Calculated properties

perovskite SrTiO3 with 1 In for Ti and 1 interstitial H in 8 formula units (lowest arrangement found, stress-free, space group P1, pseudocubic axes a ≤ b ≤ c) was studied in PBEsol (remark: the same calculation in r2SCAN+rVV10 missed its lab check; the cell is polar, so this may be a frozen ferroelectric's response; omits the quantum motion that keeps real SrTiO3 non-polar), where its polar soft-mode frequency ω_SM along a equals 117 1/cm, its frequency of the soft mode polarized along b equals 78 1/cm, its soft-mode frequency along the c axis equals 233 1/cm, its fractional soft-mode contribution to ε_ion along a equals 0.16, its proportion of the ionic dielectric response along b arising from the soft phonon equals 0.12 and its Δε_soft/ε_ion along c equals 0.11. Within HSE06, interstitial C near the SiO2/4H-SiC interfaces on both polar faces (2.1 Å into the amorphous SiO2 from interface 1, the Si face, (0001), of 4H-SiC against SiO2, bonded to 1 O at charge +2, bonded to 1 H + 1 O + 1 Si at charge -1) (remark: one site in one model; the defect moves or rebonds away from this site; its depth differs with its charge) is found to have a net spin magnetic moment in charge state +2 of 0.00 μB, a shortest interatomic distance from the C atom to a bonded neighbour, O, charge state +2 of 1.122 Å and an IAO charge of the C atom, charge state +2 of 0.21 e.